Task: estimate the HSE06-D3(BJ)//r2SCAN+rVV10 result for the reaction Ag(py)* + pyridine(g) → Ag(py)2* (py = pyridine) at a top Ag atom (originally bonded to 4 Cl) on AgCl(100) (1.81 nm² cell) (remark: not checked against measurements; a state may be metastable; the whole slab distorted, so it may not be the real surface).
Answer: ΔE of ligand uptake -0.80 eV

Task: estimate the RPBE + harmonic transition-state theory on rescaled r2SCAN geometries and vibrations result for diffusion of interstitial S in Ta [Im-3m] (remark: not checked against measurements).
Answer: log10 diffusivity (m²/s, T = 100 °C) -21.9, log10 diffusivity (m²/s, T = 400 °C) -15.1, log10 diffusivity (m²/s, T = 800 °C) -12.0, effective activation energy of diffusivity, −k_B d(ln D)/d(1/T), at 400 °C 1.12 eV and log₁₀[D₀/(m² s⁻¹)] at 400 °C -6.7

Q: What does DD-r2SCAN give for a N-on-Se substitution in 2H-WSe2 (spin magnetic moments of 1 and 0 μB in charge states 0 and -1, respectively) (remark: from an extrapolated curve; such barriers missed their lab check, and real ones can be far lower)?
A: The classical hole-capture energy barrier from the crossing of the configuration-coordinate curves, initial charge -1 is 1.76 eV.

Q: What does r2SCAN (VASP) give for antimony replacing aluminum at the intrinsic stacking fault on the (111) plane in AlN [F-43m] (charge state 0)?
A: The antimony Bader net charge at the nearest site to the fault plane is 1.4 e, the d_min(Sb–N) at the site closest to the fault plane is 2.125 Å, the Sb off-site displacement (site nearest the fault plane) is 0.28 Å, the QTAIM charge of Sb at a site remote from the fault is 1.3 e, the shortest Sb–N bond length far from the fault is 2.112 Å and the Sb off-site displacement (far from the fault plane) is 0.35 Å.

Task: estimate the r2SCAN result for an O atom (bonded to 2 In and 1 Zn; 3.42 Å from the defect) at an O vacancy (charge 0; the missing O was bonded to 2 In and 2 Zn; nearest metals Zn at 1.6 Å, In at 1.9 Å, In at 2.4 Å, Zn at 2.6 Å and Ga at 3.3 Å) in In-Ga-Zn oxide (amorphous, 1:1:2 metal atomic ratio) (remark: such values missed their lab check; a learned potential made the glass).
Answer: nuclear quadrupole coupling constant C_Q of ¹⁷O 3.80 MHz and quadrupolar asymmetry parameter η_Q 0.22

Task: estimate the HISS result for a pair made of H in an interstitial position and substitutional Si in Ge (spin magnetic moments of 0 and 1 μB in charge states +1 and 0, respectively) (remark: one charge is never the lowest (negative U); such values missed their lab check).
Answer: energy released on relaxing charge state +1 from the equilibrium geometry of charge state 0 to its own 0.08 eV, electron–phonon coupling strength (Huang–Rhys factor) in charge state +1, from the geometry of charge state 0 4.3, effective harmonic phonon energy of the q = +1 potential energy curve in the +1/0 configuration coordinate diagram 20 meV, energy released on relaxing charge state 0 from the equilibrium geometry of charge state +1 to its own 0.07 eV, electron–phonon coupling strength (Huang–Rhys factor) in charge state 0, from the geometry of charge state +1 3.9 and effective harmonic phonon energy of the q = 0 potential energy curve in the +1/0 configuration coordinate diagram 17 meV

Task: estimate the r2SCAN+rVV10 on rev-vdW-DF2 geometries result for an ordered monolayer of the sulfonic acid C12H26O3S (R-SO3H → RSO3* + ½ H2, R = dodecyl) on bare Al(111) surface (grafting density 4.84 molecules/nm², 1 per simulation cell) (remark: not checked against measurements).
Answer: bare-substrate work function 4.21 eV

Q: What does HSE06 give for Li on In's site in InAl7N8 [Cm] (an ordered alloy, with the pure elements as reservoirs) (remark: not checked against measurements)?
A: The formation energy with the Fermi level at midgap is 1.02 eV, the most stable charge state with the Fermi level at midgap is -2 e, the E_form at the VBM (q = +4) is 1.93 eV, the E_form at the VBM (q = +1) is 2.14 eV, the E_form at the VBM (q = 0) is 2.66 eV and the E_form at the VBM (q = -1) is 3.78 eV.

Task: estimate the r2SCAN+rVV10//rev-vdW-DF2 result for Ir(cod)Cp adsorbed on Ir(211) (cod: 1,5-cyclooctadiene) (remark: the same calculation in rev-vdW-DF2 missed its lab check; an adsorbate's ring lies on the surface, and has nearly left its metal).
Answer: formation energy (against Ir(cod)Cp(g)) -4.59 eV and formation energy, ΔE_form, using solid Ir, CH4 gas and H2 gas as references 11.46 eV

Task: estimate the HSE06-D3(BJ)//r2SCAN+rVV10 result for the etch step *Zr + *OH + HF(g) + HF(g) → *Zr-F + HF(g) + H2O(g) (HF turning OH into H2O, with a second HF as the proton's relay) on hydroxylated ZrO2(-111) (monoclinic) bearing 2.3 terminal OH/nm², 2.3 bridging OH/nm² and 2.3 H2O/nm² (in-plane cell area of 1.33 nm²) (remark: not checked against measurements; the product is barely a minimum).
Answer: reaction energy before product desorption (relative to isolated reactants) -1.59 eV and total desorption energy of the two gaseous products 1.12 eV

Task: estimate the r2SCAN result for a pair made of a Cl-on-S substitution and an Ag-on-Zn substitution in cubic ZnS (global-minimum configuration found for each charge state) (remark: not checked against measurements).
Answer: charge-state transition level (1+/0) referenced to the VBM 0.01 eV, pressure dependence of the (+1/0) level above E_V, d(E_T − E_V)/dP -8 meV/GPa and d[E_C − ε(+1/0)]/dP 67 meV/GPa

Task: estimate the r2SCAN+rVV10 result for HfO2:(Si,Ti) in the polar Pca2₁ phase, on 6.25% and 6.25% of cation sites respectively (relaxed lattice parameters and positions (zero stress), one Hf28Si2Ti2O64 SQS, no configurational averaging) (remark: not checked against measurements; the polar phase is strongly distorted).
Answer: lattice parameter a 5.300 Å, lattice parameter b 4.967 Å and c-axis lattice constant 5.022 Å

Task: estimate the r2SCAN molecular dynamics result for the recoil ejection of H from the surface of H-saturated Si(110) (one H per surface Si) after addition of 3.2 H/nm² (single trajectory, topmost H bonded to 1 surface Si atom and given 4.327 eV of kinetic energy along the outward normal, 1.25 nm² supercell, T = 0 K).
Answer: instantaneous restoring force experienced by H at time 1.93 fs 2.54 eV/Å, instantaneous restoring force experienced by H at time 4.21 fs 2.74 eV/Å, instantaneous restoring force experienced by H at time 7.22 fs 1.43 eV/Å, instantaneous restoring force experienced by H at time 11.19 fs 0.70 eV/Å and instantaneous restoring force experienced by H at time 17.86 fs 0.25 eV/Å

Task: estimate the r2SCAN+rVV10 result for a shorted capacitor of polar (Pca21) Hf0.5Zr0.5O2 (001) between O-ended IrO2(100) electrodes (8 cation planes thick, ordered alloy, rutile IrO2 strained to fit the film, abrupt single-domain model, polarization counted from cubic fluorite, with 1/2 N added for each outermost cation at its top interface) (remark: not checked against measurements; an electrode reconstructed; such voltages were far off in lab checks, mostly with the wrong sign).
Answer: top-minus-bottom electron barrier asymmetry at D = 0, expressed as a voltage 0.40 V

Task: estimate the rev-vdW-DF2//r2SCAN+rVV10 result for SiMe3(NMe2) adsorbed on bare tetragonal SrTiO3(001), SrO-ended (molecularly adsorbed at 0.83 per nm²) (remark: not checked against measurements; the real surface's reconstruction is left out).
Answer: electronic adsorption energy ΔE_ads, exothermic negative -0.88 eV

Q: What does TASK on r2SCAN+rVV10 geometries give for a shorted metal-ferroelectric-metal structure of Pca2_1 ZrO2(001) with Ta-terminated TaC(111) as top and bottom electrodes (film thickness 8 cation planes, misfit strain taken up by rock-salt TaC, sharp interfaces, no domain walls, P measured from cubic fluorite) (remark: not checked against measurements)?
A: The electric field across the film thickness (negative when opposing the polarisation) is 4.7 MV/cm.